Task: estimate the r2SCAN with HSE06 band edges result for a vacant O site in orthorhombic Ca2Al2Hf2O9 (Pbcn) (crystallographic site 8d, x/a = 0.01, y/b = 0.23, z/c = 0.93) (remark: further charges may be stable).
Answer: trap level Et − Ev (0/+2) 3.89 eV, trap depth Ec − Et (0/+2) 2.96 eV, trap level Et − Ev (-1/0) 6.14 eV, trap depth Ec − Et (-1/0) 0.70 eV, trap level Et − Ev (-2/-1) 6.25 eV and trap depth Ec − Et (-2/-1) 0.59 eV

Task: estimate the HSE06 result for a F-on-O substitution in cubic Sr6TiO8 (Fm-3m) (24e Wyckoff site, (x, y, z) = (0.2, 0, 0)) (remark: further charges may be stable).
Answer: trap level Et − Ev (0/+1) 4.05 eV and trap depth Ec − Et (0/+1) 0.70 eV

Task: estimate the HSE06 result for a vacant H site in monoclinic C11H13ClN2O2 (P21) (2a position with (x, y, z) = (0.18, 0.02, 0.57)) (remark: further charges may be stable).
Answer: trap level Et − Ev (-1/0) 1.67 eV and trap depth Ec − Et (-1/0) 2.50 eV

Task: estimate the r2SCAN+rVV10 with HSE06 band edges result for a F-on-O substitution in leiteite ZnAs2O4 (4e Wyckoff site, (x, y, z) = (0.5, 0.24, 0.69)).
Answer: trap level Et − Ev (0/+1) 3.06 eV, trap depth Ec − Et (0/+1) 1.78 eV, trap level Et − Ev (-1/0) 3.47 eV and trap depth Ec − Et (-1/0) 1.37 eV

Task: estimate the HSE06 result for a pair made of a Sc-on-Hf substitution and a Ti-on-Hf substitution in ferroelectric orthorhombic HfO2.
Answer: trap level Et − Ev (-1/0) 0.72 eV, trap depth Ec − Et (-1/0) 5.36 eV, trap level Et − Ev (-2/-1) 3.95 eV, trap depth Ec − Et (-2/-1) 2.13 eV, trap level Et − Ev (-3/-2) 5.43 eV and trap depth Ec − Et (-3/-2) 0.65 eV

Q: What does r2SCAN with HSE06 band edges give for Sr on Ag's site in Ag2CuAsO4 (P1) (site 1a at 0.17 0.75 0.53)?
A: The trap level Et − Ev (0/+1) is 0.99 eV and the trap depth Ec − Et (0/+1) is 0.11 eV.

Q: What does r2SCAN with HSE06 band edges give for interstitial As in beta-Si3N4 (P63/m) (remark: further charges may be stable)?
A: The trap level Et − Ev (+2/+3) is 0.13 eV, the trap depth Ec − Et (+2/+3) is 5.64 eV, the trap level Et − Ev (+1/+2) is 1.78 eV, the trap depth Ec − Et (+1/+2) is 3.98 eV, the trap level Et − Ev (0/+1) is 2.86 eV and the trap depth Ec − Et (0/+1) is 2.91 eV.

Q: What does HSE06 give for a Nb-on-W substitution in monoclinic ZnWO4 (remark: further charges may be stable)?
A: The trap level Et − Ev (0/+3) is 0.74 eV, the trap depth Ec − Et (0/+3) is 3.65 eV, the trap level Et − Ev (-1/0) is 0.77 eV and the trap depth Ec − Et (-1/0) is 3.62 eV.

Q: What does DD-RSH-CAM give for interstitial H in CuAu-ordered Ga2AsP (P-4m2)?
A: The trap level Et − Ev (-1/+1) is 1.12 eV and the trap depth Ec − Et (-1/+1) is 0.78 eV.

Task: estimate the r2SCAN with HSE06 band edges result for a La-on-Ba substitution in rhombohedral Ba6SrZr(BO3)6 (R-3).
Answer: trap level Et − Ev (0/+1) 4.94 eV and trap depth Ec − Et (0/+1) 0.94 eV

Task: estimate the DD-RSH-CAM result for an O interstitial in orthorhombic PtOF2 (Pca21).
Answer: trap level Et − Ev (0/+1) 1.34 eV and trap depth Ec − Et (0/+1) 2.27 eV

Task: estimate the HSE06 result for a Ge-on-Sb substitution in tetragonal Hf2Pd2AlSb (I-42d).
Answer: trap level Et − Ev (-1/0) 0.05 eV and trap depth Ec − Et (-1/0) 0.64 eV

Task: estimate the r2SCAN with HSE06 band edges result for a vacant Sb site in half-Heusler ZrRhSb.
Answer: trap level Et − Ev (0/+1) 0.65 eV, trap depth Ec − Et (0/+1) 0.89 eV, trap level Et − Ev (-1/0) 0.81 eV, trap depth Ec − Et (-1/0) 0.73 eV, trap level Et − Ev (-2/-1) 0.97 eV and trap depth Ec − Et (-2/-1) 0.57 eV

Q: What does DD-RSH-CAM give for a vacant Se site in orthorhombic ordered Mg0.5Zn0.5Se (Pmc21) (2a position with (x, y, z) = (0, 0.17, 0.38))?
A: The trap level Et − Ev (0/+2) is 2.20 eV, the trap depth Ec − Et (0/+2) is 1.59 eV, the trap level Et − Ev (-1/0) is 3.51 eV, the trap depth Ec − Et (-1/0) is 0.29 eV, the trap level Et − Ev (-2/-1) is 3.77 eV and the trap depth Ec − Et (-2/-1) is 0.03 eV.

Task: estimate the r2SCAN with HSE06 band edges result for Li on Be's site in wurtzite BeTe (P63mc).
Answer: trap level Et − Ev (-1/0) 0.12 eV and trap depth Ec − Et (-1/0) 2.80 eV

Q: What does PBE0 give for C on N's site next to a vacancy of N in Si2N2O (Cmc21) (remark: C_N–v_N(+1) can rearrange into a lower defect; C_N–v_N(0) can rearrange into a lower defect; C_N–v_N can rearrange into a lower defect)?
A: The trap level Et − Ev (0/+1) is 1.95 eV.

Task: estimate the r2SCAN with HSE06 band edges result for a H interstitial defect in titanite (CaTiSiO5) (C2/c) (remark: further charges may be stable).
Answer: trap level Et − Ev (0/+1) 3.89 eV and trap depth Ec − Et (0/+1) 0.80 eV

Task: estimate the HSE06 result for a Cr-on-Te substitution in monoclinic Ge(TeO3)2 (P21/c).
Answer: trap level Et − Ev (-2/-1) 4.54 eV and trap depth Ec − Et (-2/-1) 0.84 eV

Task: estimate the HSE06 result for an Ir-on-In substitution in rhombohedral ZnInGaO4 (R3m).
Answer: trap level Et − Ev (+1/+2) 0.70 eV, trap depth Ec − Et (+1/+2) 2.33 eV, trap level Et − Ev (0/+1) 1.79 eV and trap depth Ec − Et (0/+1) 1.24 eV

Task: estimate the DD-RSH-CAM result for interstitial H in RbIn5S8 (C2/m) (remark: further charges may be stable).
Answer: trap level Et − Ev (0/+1) 2.74 eV and trap depth Ec − Et (0/+1) 0.00 eV

Q: What does HSE06 give for an Al-on-Sn substitution in rhombohedral CdSnF6 (R-3) (remark: further charges may be stable)?
A: The trap level Et − Ev (-1/0) is 1.65 eV and the trap depth Ec − Et (-1/0) is 4.61 eV.

Task: estimate the HSE06 result for a F-on-O substitution in layered perovskite BaLa2In2O7 (8j site at (0.31, 0.31, 0.29)).
Answer: trap level Et − Ev (-1/+1) 3.45 eV and trap depth Ec − Et (-1/+1) 0.63 eV

Q: What does r2SCAN with HSE06 band edges give for a H interstitial defect in monoclinic ordered In0.125Ga0.875N (Cm)?
A: The trap level Et − Ev (-1/+1) is 2.52 eV and the trap depth Ec − Et (-1/+1) is 0.17 eV.

Q: What does DD-RSH-CAM give for a B-on-Si substitution in orthorhombic SiS2 (Ibam)?
A: The trap level Et − Ev (-1/0) is 1.58 eV and the trap depth Ec − Et (-1/0) is 3.33 eV.